Relaxed structures from a DFT study of interstitial O near the interface of amorphous HfO2 on amorphous In2O3

They can include metastable forms and reference structures, such as a clean host or a free molecule. Learned potentials proposed many of the starting structures, and made any amorphous part.

A periodic cell (Hf40In52O159, charge +1, net moment 1 μB), relaxed in r2SCAN:
251
Lattice="11 0 0 0 11 0 0 0 26.2338" pbc="T T T"
Hf 7.725 8.109 0.223
O 0.05 4.519 0.331
O 9.545 7.138 0.296
O 5.845 9.439 0.251
Hf 5.69 5.387 0.367
In 1.843 5.654 0.535
In 9.851 0.205 0.637
O 1.068 0.832 0.562
O 3.959 6.313 0.614
O 7.7 0.822 0.738
O 2.731 3.647 1.031
O 2.802 9.662 1.132
In 4.301 8.241 1.288
In 5.654 0.277 1.377
In 0.733 2.911 1.447
O 3.745 1.253 1.607
O 6.473 7.166 1.627
O 8.682 9.309 1.677
O 9.868 1.936 1.905
In 7.839 2.731 1.925
In 10.748 8.298 1.874
O 1.538 7.215 2.064
O 5.78 4.544 2.19
O 8.893 4.657 2.278
In 2.088 0.15 2.461
O 6.049 1.929 2.62
In 4.2 3.076 2.677
O 1.081 4.747 2.911
O 0.209 10.157 2.98
O 8.379 5.527 3.151
O 1.311 1.951 3.314
O 5.6 10.166 3.272
O 4.328 7.484 3.385
In 7.52 9.301 3.35
In 6.115 6.179 3.545
In 2.445 6.422 3.746
In 10.191 1.546 3.963
O 8.164 2.312 4.041
In 10.491 5.543 3.984
O 10.263 7.66 3.955
O 3.555 4.566 4.168
O 7.204 7.684 4.498
O 2.624 10.54 4.522
In 6.291 1.022 4.578
O 4.293 2.049 4.647
In 1.616 3.576 4.67
O 10.429 3.505 4.813
In 4.229 9.101 4.842
O 7.976 10.666 4.849
In 0.696 9.461 4.927
O 2.266 8 5.225
O 6.393 5.094 5.405
O 1.171 5.58 5.544
In 8.273 3.66 5.647
O 10.686 0.505 5.664
In 8.921 7.576 5.728
In 4.804 3.742 5.836
O 9.22 5.548 5.795
In 3.166 0.865 6.144
O 6.656 2.432 6.241
O 5.096 10.743 6.159
O 1.82 2.576 6.463
O 10.343 8.954 6.515
O 4.619 7.961 6.622
In 8.982 10.621 6.665
In 2.61 6.772 6.987
In 10.732 4.917 7.173
O 4.155 5.231 7.218
In 5.983 6.366 7.216
O 7.546 7.928 7.239
O 9.564 3.087 7.422
In 0.326 1.575 7.536
O 4.191 2.36 7.461
O 1.869 10.917 7.632
In 5.967 1.375 7.891
In 5.708 9.346 7.913
O 1.604 5.079 8.124
O 7.386 10.788 8.058
O 10.11 6.542 8.347
O 10.1 0.135 8.413
In 2.952 3.616 8.556
O 7.275 5.153 8.59
O 1.71 7.74 8.575
In 0.348 9.287 8.59
O 4.682 10.96 9.013
In 8.271 7.178 9.119
O 5.886 7.629 9.124
O 1.499 2.177 9.363
In 8.662 3.458 9.363
In 2.637 0.347 9.624
O 6.608 2.385 9.616
In 0.753 6.098 9.745
O 9.543 8.886 9.712
O 10.486 4.327 9.812
In 8.599 10.812 10.009
O 4.032 4.215 10.182
In 6.026 4.494 10.192
O 1.319 9.99 10.459
O 9.315 1.808 10.649
O 6.661 9.997 10.808
In 5.565 0.8 10.884
In 0.338 2.912 11.074
O 7.902 7.314 11.197
In 5.656 8.003 11.183
O 3.591 1.13 11.346
O 7.841 4.276 11.289
O 3.543 7.432 11.263
O 1.637 4.77 11.497
O 0.44 7.175 11.465
O 5.725 5.897 11.748
In 9.671 8.288 11.831
In 1.981 8.62 11.888
In 3.639 5.425 11.976
O 9.014 10.302 12.076
In 8.263 2.597 12.439
O 6.725 1.185 12.509
O 0.956 1.624 12.728
O 10.22 3.705 12.835
In 7.663 5.866 12.757
In 3.036 2.237 13.047
In 0.218 5.53 12.967
O 4.436 3.712 13.114
O 5.821 8.689 13.194
In 10.502 0.026 13.303
O 0.195 9.07 13.3
In 7.193 10.259 13.252
O 9.489 6.803 13.415
O 3.117 9.095 13.563
O 9.273 1.593 14.014
O 7.196 3.516 14.159
O 1.583 3.973 14.211
O 3.968 6.101 14.166
O 3.651 1.028 14.609
Hf 0.119 2.681 14.605
O 6.702 6.045 14.585
Hf 4.518 8.113 14.731
O 8.726 9.3 14.688
Hf 5.386 4.343 14.807
O 0.776 6.466 14.754
In 2.243 10.45 14.845
O 0.502 0.573 15.125
Hf 10.433 8.057 15.137
O 6.896 0.379 15.152
Hf 2.423 5.53 15.532
Hf 7.936 2.235 15.612
O 9.681 3.676 15.636
O 1.196 8.85 15.729
O 3.582 3.876 15.927
O 6.169 8.446 15.854
O 3.864 9.773 16.089
Hf 4.927 0.64 16.2
O 5.899 2.63 16.254
O 9.231 6.561 16.276
O 3.34 7.203 16.34
Hf 7.146 6.856 16.45
Hf 8.08 10.098 16.488
O 9.135 0.859 16.586
O 0.885 2.471 16.599
O 5.695 5.377 16.711
O 10.051 9.407 16.903
Hf 9.4 4.763 17.29
Hf 0.085 0.778 17.393
O 1.735 5.078 17.38
Hf 2.263 8.534 17.394
O 8.043 3.255 17.465
O 6.251 10.735 17.481
O 3.663 1.193 17.628
Hf 2.568 3.14 17.65
O 7.842 8.385 17.764
O 1.527 10.434 17.867
Hf 6.239 4.002 18
O 0.654 7.501 18.147
O 7.65 5.63 18.248
O 4.396 3.467 18.558
O 10.606 4.458 18.797
Hf 9.903 8.623 18.802
O 8.478 10.39 18.819
O 1.494 1.684 18.946
O 10.081 1.55 19.042
Hf 6.571 9.673 19.118
O 3.166 9.044 19.206
Hf 2.921 0.16 19.361
Hf 1.209 5.829 19.378
O 5.845 7.832 19.373
O 2.127 3.896 19.646
O 3.154 6.26 19.589
O 9.073 7.18 19.909
O 4.961 10.723 19.893
Hf 0.236 2.924 20.132
O 6.146 4.455 20.09
Hf 7.156 6.391 20.215
O 10.498 9.879 20.251
Hf 8.943 0.585 20.432
Hf 4.091 3.673 20.53
Hf 4.038 7.669 20.508
O 7.205 1.779 20.597
O 0.529 7.396 20.677
O 3.671 1.7 20.777
O 7.177 10.217 21.062
O 0.287 4.894 21.2
O 1.931 10.743 21.202
O 9.586 2.463 21.345
O 8.432 5.118 21.303
Hf 5.613 0.766 21.513
O 5.491 6.636 21.511
Hf 0.855 9.086 21.727
Hf 7.444 3.472 21.829
Hf 9.913 6.508 21.844
O 1.095 2.449 21.992
O 3.199 4.703 22.007
O 7.814 7.567 22.005
O 2.805 8.06 22.049
O 5.37 2.833 22.156
O 9.322 0.091 22.379
O 10.028 8.501 22.653
O 4.264 10.9 22.719
Hf 2.468 1.038 22.813
Hf 8.054 9.518 22.88
Hf 1.321 4.415 23.027
O 6.461 4.751 23.222
O 0.665 6.433 23.229
Hf 10.234 1.751 23.28
Hf 6.487 6.772 23.379
O 6.791 0.281 23.533
O 8.2 2.726 23.502
Hf 4.442 4.369 23.644
O 6.162 8.8 23.639
O 0.812 0.563 23.811
O 2.985 2.793 23.832
O 1.184 9.009 23.82
O 9.232 6.251 23.913
O 10.739 3.624 23.983
O 4.564 6.413 23.97
Hf 2.634 7.281 23.99
O 2.505 5.202 24.529
Hf 5.029 10.275 24.515
Hf 10.492 7.838 24.687
O 8.582 8.97 24.805
O 3.137 0.382 24.852
O 9.364 1.098 25.036
O 3.55 8.854 24.963
Hf 7.423 1.694 25.059
In 9.406 4.693 25.315
O 6.918 6.512 25.427
O 4.968 3.843 25.544
O 5.465 1.089 25.584
O 1.31 7.363 25.62
Hf 1.792 10.049 25.563
In 3.506 2.2 25.882
O 7.772 3.578 26.137
O 10.883 9.473 26.227

A periodic cell (Hf40In52O159), relaxed in r2SCAN:
251
Lattice="11 0 0 0 11 0 0 0 26.2338" pbc="T T T"
O 10.907 9.491 -0.001
Hf 7.722 8.149 0.204
O 5.873 9.517 0.2
O 9.551 7.169 0.251
O 0.021 4.57 0.37
Hf 5.584 5.483 0.353
O 1.12 0.84 0.549
In 9.901 0.231 0.618
In 1.817 5.704 0.553
O 3.885 6.44 0.563
O 7.748 0.82 0.738
O 2.732 3.691 1.013
O 2.827 9.668 1.131
In 5.7 0.336 1.372
In 0.768 2.934 1.433
In 4.362 8.302 1.402
O 3.778 1.284 1.592
O 6.371 7.321 1.611
O 8.681 9.294 1.685
O 9.946 1.944 1.885
In 10.718 8.327 1.888
In 7.934 2.688 1.963
O 5.634 4.641 2.148
O 1.488 7.228 2.09
In 2.133 0.154 2.462
O 6.087 1.991 2.637
In 4.207 3.087 2.692
O 8.319 5.708 2.747
O 0.982 4.739 2.902
O 0.193 10.224 2.995
O 8.367 4.295 3.236
O 5.596 10.159 3.208
O 1.383 1.963 3.298
In 7.497 9.248 3.345
O 4.295 7.451 3.431
In 6.24 6.149 3.51
In 10.261 5.485 3.763
In 2.377 6.421 3.778
In 10.316 1.436 3.937
O 10.235 7.674 3.941
O 8.263 1.909 4.084
O 3.492 4.526 4.168
O 2.631 10.514 4.505
In 6.309 0.946 4.581
O 4.318 2.006 4.64
O 7.113 7.696 4.558
In 1.579 3.596 4.674
O 10.448 3.415 4.858
In 4.216 9.049 4.873
In 0.679 9.437 4.938
O 7.846 10.434 4.998
O 2.242 8.009 5.261
O 6.359 5.075 5.394
In 8.282 3.579 5.45
O 1.194 5.59 5.527
O 10.729 0.427 5.687
O 9.191 5.524 5.658
In 8.898 7.561 5.707
In 4.795 3.716 5.815
In 3.165 0.846 6.128
O 6.668 2.421 6.2
O 5.072 10.696 6.162
O 1.834 2.549 6.451
O 10.34 8.903 6.541
O 4.587 7.923 6.662
In 8.995 10.586 6.681
In 10.71 4.901 7.011
In 2.582 6.728 6.991
O 4.13 5.193 7.225
In 5.973 6.334 7.189
O 7.533 7.891 7.239
O 9.598 3.08 7.441
In 0.321 1.582 7.531
O 4.203 2.336 7.457
O 1.879 10.904 7.645
In 5.992 1.375 7.874
In 5.715 9.328 7.899
O 1.534 5.015 8.108
O 7.39 10.777 8.084
O 10.043 6.437 8.288
O 10.111 0.125 8.421
In 2.949 3.61 8.531
O 7.252 5.142 8.602
O 1.668 7.692 8.576
In 0.371 9.295 8.577
O 4.701 10.954 9.02
In 8.253 7.153 9.107
O 5.892 7.63 9.134
In 8.679 3.477 9.347
O 1.494 2.172 9.367
In 2.653 0.351 9.62
O 6.615 2.374 9.611
In 0.67 6.066 9.693
O 9.557 8.853 9.695
O 10.429 4.361 9.987
In 8.611 10.798 10.005
O 4.024 4.195 10.173
In 6.018 4.468 10.192
O 1.339 9.981 10.454
O 9.319 1.798 10.646
In 5.575 0.802 10.874
O 6.671 9.991 10.852
In 0.346 2.882 11.089
O 7.909 7.3 11.194
In 5.662 7.992 11.183
O 7.823 4.255 11.302
O 3.555 7.421 11.267
O 3.598 1.127 11.353
O 0.451 7.145 11.441
O 1.659 4.721 11.534
O 5.724 5.885 11.747
In 9.684 8.266 11.812
In 1.985 8.596 11.87
In 3.64 5.41 11.962
O 9.033 10.283 12.067
In 8.277 2.582 12.435
O 6.725 1.187 12.511
O 0.958 1.594 12.741
In 7.667 5.852 12.746
O 10.226 3.679 12.878
In 0.22 5.508 12.942
In 3.035 2.241 13.047
O 4.452 3.701 13.118
O 5.829 8.669 13.202
In 7.194 10.251 13.224
In 10.499 0 13.318
O 0.206 9.046 13.292
O 9.499 6.789 13.407
O 3.119 9.076 13.558
O 9.272 1.569 14.02
O 7.208 3.504 14.17
O 1.604 3.935 14.229
O 3.979 6.088 14.169
O 3.655 1.019 14.607
Hf 0.125 2.663 14.608
O 6.717 6.034 14.583
O 0.785 6.443 14.736
Hf 4.523 8.098 14.724
O 8.739 9.289 14.68
Hf 5.397 4.334 14.804
In 2.248 10.437 14.832
O 6.9 0.363 15.146
O 0.506 0.553 15.137
Hf 10.445 8.035 15.124
Hf 2.431 5.516 15.525
Hf 7.941 2.221 15.614
O 9.69 3.653 15.652
O 1.204 8.833 15.725
O 3.598 3.868 15.934
O 6.169 8.431 15.858
O 3.865 9.763 16.089
Hf 4.933 0.632 16.193
O 5.905 2.616 16.257
O 9.243 6.548 16.272
O 3.345 7.189 16.341
Hf 7.156 6.846 16.445
Hf 8.09 10.085 16.479
O 9.142 0.846 16.591
O 0.897 2.457 16.608
O 5.706 5.371 16.71
O 10.06 9.395 16.897
Hf 9.406 4.753 17.292
Hf 0.094 0.769 17.396
O 1.743 5.07 17.376
Hf 2.28 8.533 17.389
O 8.047 3.246 17.472
O 6.259 10.728 17.476
O 3.672 1.185 17.627
Hf 2.579 3.134 17.649
O 7.851 8.381 17.76
O 1.537 10.428 17.87
Hf 6.248 3.998 18.001
O 0.67 7.499 18.145
O 7.66 5.627 18.247
O 4.407 3.458 18.559
O 10.617 4.461 18.798
Hf 9.921 8.625 18.799
O 8.491 10.387 18.818
O 10.092 1.56 19.038
O 1.507 1.68 18.955
Hf 6.584 9.676 19.115
O 3.178 9.041 19.21
Hf 2.933 0.159 19.366
Hf 1.221 5.833 19.376
O 5.853 7.837 19.376
O 2.139 3.898 19.643
O 3.168 6.26 19.588
O 9.086 7.182 19.899
O 4.975 10.728 19.892
Hf 0.251 2.93 20.132
O 6.151 4.467 20.087
Hf 7.165 6.4 20.214
O 10.517 9.889 20.241
Hf 8.955 0.596 20.425
Hf 4.102 3.679 20.529
Hf 4.05 7.667 20.516
O 7.22 1.793 20.587
O 0.541 7.405 20.673
O 3.682 1.708 20.777
O 7.192 10.233 21.055
O 0.302 4.907 21.196
O 1.946 10.751 21.207
O 9.598 2.481 21.34
O 8.443 5.128 21.297
Hf 5.629 0.775 21.514
O 5.508 6.645 21.523
Hf 0.869 9.095 21.726
Hf 7.461 3.48 21.826
Hf 9.919 6.524 21.839
O 1.107 2.464 21.995
O 3.212 4.719 22
O 7.825 7.586 21.987
O 5.385 2.846 22.148
O 2.814 8.055 22.053
O 9.344 0.11 22.369
O 10.035 8.52 22.64
O 4.279 10.917 22.714
Hf 2.492 1.055 22.817
Hf 8.064 9.543 22.873
Hf 1.329 4.439 23.03
O 6.482 4.76 23.216
O 0.649 6.446 23.238
Hf 10.255 1.775 23.278
Hf 6.535 6.778 23.391
O 6.809 0.297 23.521
O 8.219 2.741 23.499
Hf 4.46 4.39 23.633
O 6.185 8.807 23.636
O 0.836 0.587 23.815
O 3.004 2.815 23.827
O 1.19 9.032 23.813
O 9.198 6.279 23.892
O 10.752 3.649 23.995
O 4.603 6.424 23.995
Hf 2.66 7.306 24.008
O 2.518 5.228 24.515
Hf 5.062 10.3 24.525
Hf 10.499 7.867 24.679
O 8.597 9.011 24.797
O 3.17 0.41 24.857
O 3.563 8.897 24.922
O 9.392 1.1 25.017
Hf 7.461 1.729 25.076
In 9.405 4.75 25.332
O 4.977 3.891 25.538
O 6.935 6.521 25.452
O 5.502 1.148 25.573
O 1.317 7.395 25.61
Hf 1.824 10.067 25.562
In 3.531 2.234 25.881
O 7.867 3.552 26.176

A periodic cell (Hf40In52O159, charge +2), relaxed in r2SCAN:
251
Lattice="11 0 0 0 11 0 0 0 26.2338" pbc="T T T"
Hf 7.729 8.115 0.219
O 5.856 9.447 0.245
O 0.044 4.524 0.341
O 9.547 7.138 0.288
Hf 5.696 5.383 0.366
In 1.863 5.651 0.515
In 9.85 0.203 0.632
O 1.076 0.823 0.57
O 3.969 6.319 0.61
O 7.707 0.834 0.739
O 2.727 3.645 1.026
O 2.803 9.637 1.146
In 4.333 8.241 1.3
In 5.667 0.285 1.376
In 0.74 2.902 1.449
O 3.75 1.251 1.606
O 6.474 7.179 1.627
O 8.686 9.312 1.674
O 9.88 1.93 1.904
In 7.857 2.746 1.932
In 10.741 8.295 1.876
O 1.513 7.176 2.066
O 5.769 4.545 2.188
O 8.895 4.648 2.282
In 2.097 0.141 2.466
O 6.061 1.937 2.621
In 4.206 3.072 2.678
O 1.068 4.73 2.908
O 0.217 10.145 2.988
O 8.348 5.467 3.233
O 1.318 1.943 3.32
In 7.519 9.294 3.344
O 5.6 10.162 3.263
O 4.329 7.471 3.389
In 6.137 6.17 3.538
In 2.445 6.415 3.751
O 10.247 7.642 3.943
In 10.198 1.535 3.963
O 8.175 2.29 4.048
In 10.458 5.522 3.958
O 3.546 4.554 4.168
O 7.186 7.691 4.508
O 2.631 10.533 4.526
In 6.298 1.017 4.573
O 4.298 2.041 4.647
In 1.617 3.569 4.673
O 10.434 3.499 4.823
In 4.236 9.091 4.838
In 0.702 9.46 4.936
O 7.974 10.651 4.852
O 2.264 7.995 5.227
O 6.39 5.091 5.412
O 1.174 5.574 5.533
In 8.268 3.668 5.63
O 10.691 0.495 5.666
In 8.917 7.574 5.713
In 4.805 3.734 5.834
O 9.224 5.547 5.817
In 3.171 0.859 6.141
O 6.659 2.431 6.236
O 5.102 10.733 6.159
O 1.824 2.575 6.469
O 10.344 8.94 6.518
O 4.613 7.95 6.625
In 8.984 10.611 6.663
In 2.615 6.764 6.981
In 10.747 4.909 7.151
O 4.156 5.221 7.223
In 5.985 6.361 7.208
O 7.548 7.922 7.237
O 9.572 3.089 7.424
In 0.325 1.574 7.532
O 4.194 2.348 7.462
O 1.87 10.909 7.63
In 5.975 1.369 7.882
In 5.71 9.344 7.898
O 1.604 5.075 8.124
O 7.391 10.782 8.065
O 10.102 0.132 8.412
O 10.112 6.519 8.366
In 2.954 3.609 8.549
O 7.277 5.16 8.595
O 1.691 7.725 8.57
In 0.351 9.296 8.586
O 4.691 10.953 9.012
In 8.261 7.181 9.119
O 5.888 7.637 9.125
O 1.498 2.172 9.364
In 8.659 3.46 9.355
In 2.644 0.342 9.614
O 6.611 2.387 9.608
O 9.544 8.878 9.706
O 10.479 4.332 9.826
In 0.762 6.083 9.755
In 8.607 10.813 10.004
O 4.028 4.206 10.184
In 6.02 4.493 10.185
O 1.322 9.987 10.453
O 9.316 1.812 10.646
O 6.666 10.001 10.834
In 5.571 0.806 10.87
In 0.336 2.899 11.07
O 7.893 7.319 11.201
In 5.652 8.006 11.18
O 3.595 1.112 11.339
O 7.833 4.277 11.287
O 3.531 7.435 11.264
O 1.634 4.766 11.492
O 0.435 7.17 11.467
O 5.714 5.9 11.743
In 9.666 8.289 11.825
In 1.962 8.622 11.891
In 3.635 5.418 11.975
O 9.018 10.308 12.069
In 8.265 2.599 12.435
O 6.718 1.196 12.507
O 0.964 1.627 12.735
O 10.218 3.702 12.828
In 7.654 5.863 12.751
In 3.049 2.215 13.029
In 0.217 5.528 12.966
O 4.423 3.71 13.116
O 5.795 8.695 13.193
In 7.184 10.26 13.234
In 10.495 0.022 13.314
O 0.183 9.067 13.299
O 9.481 6.794 13.411
O 3.082 9.083 13.581
O 9.273 1.595 14.012
O 7.191 3.51 14.161
O 1.558 4.007 14.215
O 3.963 6.101 14.169
O 3.66 1.023 14.605
Hf 0.117 2.686 14.598
O 6.696 6.037 14.581
O 0.779 6.494 14.745
Hf 4.5 8.109 14.726
O 8.706 9.295 14.668
Hf 5.377 4.336 14.811
In 2.239 10.465 14.856
O 6.897 0.375 15.146
O 0.501 0.581 15.132
Hf 10.393 8.031 15.12
Hf 2.413 5.531 15.532
Hf 7.938 2.229 15.612
O 9.674 3.665 15.637
O 1.156 8.868 15.745
O 6.155 8.435 15.843
O 3.575 3.877 15.924
O 3.849 9.773 16.1
Hf 4.929 0.645 16.204
O 5.895 2.626 16.253
O 9.213 6.536 16.258
O 3.314 7.218 16.331
Hf 7.139 6.843 16.45
Hf 8.076 10.096 16.477
O 9.149 0.841 16.582
O 0.892 2.493 16.594
O 5.689 5.369 16.713
O 10.03 9.315 16.877
Hf 9.395 4.753 17.294
Hf 0.096 0.821 17.404
O 1.738 5.086 17.383
Hf 2.275 8.549 17.415
O 8.041 3.243 17.469
O 6.259 10.736 17.476
O 3.658 1.193 17.627
Hf 2.573 3.154 17.658
O 7.826 8.386 17.741
O 1.502 10.439 17.87
Hf 6.242 3.998 18.007
O 7.649 5.627 18.246
O 0.671 7.508 18.152
O 4.399 3.465 18.561
O 10.609 4.47 18.798
Hf 9.935 8.62 18.831
O 8.504 10.376 18.809
O 1.495 1.699 18.946
O 10.078 1.572 19.041
Hf 6.584 9.678 19.118
O 3.17 9.062 19.206
Hf 2.926 0.174 19.372
Hf 1.214 5.837 19.383
O 5.852 7.841 19.37
O 3.155 6.285 19.581
O 2.134 3.909 19.651
O 9.063 7.198 19.903
O 4.97 10.724 19.895
Hf 0.236 2.94 20.142
O 6.145 4.46 20.091
Hf 7.154 6.394 20.22
O 10.509 9.899 20.262
Hf 8.948 0.591 20.431
Hf 4.096 3.676 20.536
Hf 4.044 7.683 20.511
O 7.209 1.785 20.593
O 0.511 7.416 20.665
O 3.675 1.704 20.775
O 7.193 10.224 21.055
O 0.29 4.906 21.202
O 1.934 10.752 21.203
O 9.588 2.473 21.348
O 8.438 5.123 21.295
Hf 5.622 0.769 21.519
O 5.492 6.648 21.508
Hf 0.859 9.098 21.736
Hf 7.451 3.476 21.828
Hf 9.91 6.518 21.849
O 1.097 2.462 21.997
O 3.202 4.709 22.009
O 7.817 7.569 22.006
O 2.801 8.067 22.044
O 5.374 2.836 22.156
O 9.323 0.103 22.38
O 10.029 8.511 22.655
O 4.263 10.907 22.72
Hf 2.468 1.045 22.82
Hf 8.059 9.527 22.881
Hf 1.322 4.423 23.031
O 6.464 4.759 23.214
O 0.669 6.445 23.226
Hf 10.235 1.762 23.286
Hf 6.49 6.78 23.384
O 6.79 0.29 23.523
O 8.204 2.736 23.504
Hf 4.447 4.372 23.643
O 6.167 8.807 23.635
O 0.81 0.571 23.808
O 2.989 2.798 23.834
O 1.189 9.018 23.824
O 9.235 6.259 23.91
O 10.744 3.636 24.002
O 4.565 6.417 23.963
Hf 2.639 7.29 23.988
O 2.506 5.209 24.534
Hf 5.032 10.281 24.514
Hf 10.495 7.847 24.688
O 8.587 8.98 24.805
O 3.136 0.382 24.858
O 9.365 1.103 25.036
O 3.558 8.857 24.96
Hf 7.425 1.704 25.06
In 9.389 4.712 25.325
O 6.924 6.514 25.427
O 4.968 3.847 25.542
O 5.469 1.093 25.582
O 1.318 7.371 25.621
Hf 1.803 10.041 25.576
In 3.513 2.2 25.881
O 7.763 3.583 26.134
O 10.887 9.471 26.231

A periodic cell (Hf40In52O159), relaxed in r2SCAN:
251
Lattice="11 0 0 0 11 0 0 0 26.2338" pbc="T T T"
O 10.898 9.476 0.008
Hf 7.723 8.132 0.216
O 5.852 9.494 0.227
Hf 5.563 5.479 0.338
O 9.534 7.154 0.263
O 0.021 4.543 0.367
O 3.872 6.453 0.548
In 9.847 0.203 0.6
O 1.097 0.822 0.555
In 1.797 5.697 0.608
O 7.725 0.846 0.726
O 2.718 3.675 1.005
O 2.814 9.675 1.131
In 5.7 0.35 1.369
In 0.756 2.904 1.422
In 4.348 8.306 1.383
O 3.768 1.281 1.601
O 6.433 7.268 1.651
O 8.68 9.348 1.658
O 9.927 1.906 1.873
In 7.941 2.769 1.94
In 10.711 8.33 1.91
O 5.558 4.664 2.134
O 1.493 7.263 2.105
O 8.69 4.743 2.29
In 2.116 0.155 2.459
O 6.086 2.042 2.587
In 4.183 3.102 2.689
O 1.048 4.771 2.89
O 0.22 10.164 3.075
O 5.614 10.195 3.221
O 1.351 1.961 3.305
In 7.506 9.248 3.326
O 4.269 7.484 3.422
O 7.94 4.977 3.571
In 6.105 6.162 3.557
In 10.221 5.402 3.698
O 9.958 7.484 3.749
In 2.342 6.454 3.808
In 10.251 1.461 3.927
O 8.226 2.095 4.029
O 3.505 4.561 4.192
In 6.338 1.016 4.542
O 2.695 10.572 4.51
O 4.346 2.049 4.641
O 7.038 7.735 4.561
O 10.397 3.476 4.727
In 1.563 3.621 4.667
In 4.265 9.085 4.871
O 7.942 10.546 4.891
In 0.793 9.607 5.055
O 2.246 8.059 5.279
In 8.257 3.678 5.479
O 6.306 5.151 5.498
O 1.221 5.605 5.565
In 8.865 7.544 5.643
O 10.711 0.496 5.689
In 4.774 3.761 5.841
O 9.241 5.542 5.78
In 3.206 0.897 6.131
O 6.683 2.459 6.199
O 5.125 10.742 6.16
O 1.827 2.574 6.437
O 10.337 8.897 6.456
O 4.596 7.964 6.669
In 8.99 10.566 6.66
In 2.596 6.757 7.004
In 10.739 4.965 7.096
In 5.966 6.373 7.247
O 7.568 7.934 7.239
O 4.123 5.222 7.288
O 9.636 3.104 7.426
In 0.325 1.599 7.537
O 4.21 2.364 7.466
O 1.885 10.907 7.59
In 6.008 1.392 7.85
In 5.736 9.354 7.902
O 7.408 10.798 8.072
O 1.564 5.043 8.152
O 10.126 0.103 8.397
O 10.108 6.513 8.379
In 2.964 3.628 8.561
O 7.281 5.161 8.625
O 1.703 7.721 8.599
In 0.347 9.263 8.589
O 4.706 10.972 8.996
In 8.275 7.175 9.114
O 5.907 7.645 9.132
In 8.69 3.482 9.337
O 1.511 2.166 9.364
In 2.655 0.336 9.59
O 6.631 2.383 9.596
O 9.552 8.879 9.721
In 0.728 6.072 9.757
O 10.457 4.349 9.948
In 8.62 10.813 10.002
O 4.043 4.168 10.214
In 6.034 4.473 10.201
O 1.339 9.986 10.444
O 9.327 1.803 10.636
O 6.673 9.996 10.827
In 5.583 0.807 10.853
In 0.351 2.887 11.087
O 7.91 7.312 11.205
In 5.67 7.998 11.188
O 3.603 1.099 11.336
O 7.84 4.262 11.305
O 3.561 7.426 11.267
O 1.659 4.75 11.526
O 0.457 7.168 11.477
O 5.731 5.89 11.751
In 9.681 8.279 11.834
In 1.995 8.615 11.873
In 3.65 5.416 11.979
O 9.027 10.299 12.074
In 8.28 2.587 12.433
O 6.724 1.195 12.497
O 0.97 1.608 12.742
In 7.673 5.856 12.754
O 10.231 3.687 12.866
In 3.058 2.214 13.025
In 0.226 5.516 12.968
O 4.442 3.7 13.127
O 5.828 8.684 13.201
In 7.191 10.264 13.229
In 10.497 0.009 13.327
O 0.208 9.063 13.305
O 9.5 6.793 13.419
O 3.121 9.083 13.562
O 9.275 1.582 14.019
O 7.205 3.505 14.168
O 1.587 3.971 14.232
O 3.98 6.094 14.172
O 3.657 1.018 14.606
Hf 0.13 2.674 14.609
O 6.715 6.035 14.586
Hf 4.525 8.107 14.73
O 8.739 9.299 14.68
Hf 5.396 4.334 14.81
O 0.785 6.462 14.756
In 2.248 10.44 14.841
O 6.901 0.371 15.145
O 0.51 0.563 15.137
Hf 10.445 8.048 15.137
Hf 2.431 5.524 15.534
Hf 7.943 2.226 15.614
O 9.689 3.661 15.648
O 1.206 8.843 15.735
O 3.593 3.871 15.934
O 6.176 8.438 15.854
O 3.871 9.767 16.089
Hf 4.932 0.636 16.198
O 5.905 2.621 16.257
O 9.239 6.553 16.277
O 3.349 7.198 16.344
Hf 7.154 6.848 16.45
Hf 8.086 10.088 16.482
O 9.143 0.847 16.585
O 0.896 2.465 16.607
O 5.703 5.371 16.713
O 10.056 9.393 16.898
Hf 9.405 4.757 17.293
Hf 0.096 0.772 17.395
O 1.745 5.075 17.382
Hf 2.276 8.53 17.401
O 8.047 3.247 17.471
O 6.258 10.732 17.476
O 3.668 1.185 17.627
Hf 2.577 3.136 17.651
O 7.845 8.38 17.762
O 1.535 10.428 17.873
Hf 6.247 3.998 18.004
O 0.664 7.498 18.149
O 7.657 5.627 18.249
O 4.407 3.454 18.559
O 10.615 4.459 18.795
Hf 9.915 8.623 18.803
O 8.487 10.386 18.811
O 10.09 1.553 19.032
O 1.505 1.68 18.951
Hf 6.577 9.673 19.115
O 3.175 9.041 19.216
Hf 2.93 0.157 19.371
Hf 1.217 5.831 19.383
O 5.847 7.835 19.379
O 2.137 3.897 19.642
O 3.16 6.269 19.587
O 9.079 7.181 19.902
O 4.971 10.722 19.897
Hf 0.247 2.925 20.129
O 6.147 4.463 20.087
Hf 7.159 6.398 20.218
O 10.509 9.882 20.244
Hf 8.95 0.589 20.421
Hf 4.098 3.664 20.53
Hf 4.043 7.667 20.526
O 7.21 1.782 20.579
O 0.535 7.401 20.678
O 3.671 1.698 20.781
O 7.192 10.22 21.05
O 0.297 4.901 21.193
O 1.936 10.741 21.206
O 9.595 2.471 21.326
O 8.44 5.123 21.295
Hf 5.63 0.761 21.526
O 5.501 6.641 21.525
Hf 0.862 9.087 21.737
Hf 7.452 3.473 21.814
Hf 9.914 6.516 21.845
O 1.099 2.456 21.992
O 3.207 4.709 21.992
O 7.819 7.578 21.991
O 5.38 2.833 22.146
O 2.805 8.045 22.065
O 9.334 0.1 22.363
O 10.028 8.511 22.647
O 4.263 10.9 22.713
Hf 2.48 1.046 22.816
Hf 8.057 9.534 22.875
Hf 1.322 4.427 23.031
O 6.476 4.751 23.211
O 0.639 6.434 23.239
Hf 10.242 1.766 23.269
Hf 6.528 6.769 23.394
O 6.785 0.285 23.496
O 8.21 2.707 23.465
Hf 4.449 4.382 23.628
O 6.175 8.799 23.638
O 0.823 0.572 23.808
O 2.996 2.804 23.822
O 1.179 9.013 23.828
O 9.189 6.271 23.898
O 10.738 3.64 23.988
O 4.597 6.413 24
Hf 2.647 7.287 24.024
O 2.516 5.213 24.505
Hf 5.043 10.284 24.521
Hf 10.489 7.852 24.689
O 8.588 9.003 24.802
O 3.153 0.405 24.854
O 3.549 8.887 24.935
O 9.374 1.083 25.002
Hf 7.443 1.724 25.059
In 9.399 4.74 25.337
O 6.915 6.53 25.45
O 4.964 3.879 25.533
O 5.484 1.125 25.559
O 1.296 7.356 25.62
Hf 1.808 10.068 25.566
In 3.527 2.225 25.879
O 7.833 3.535 26.092
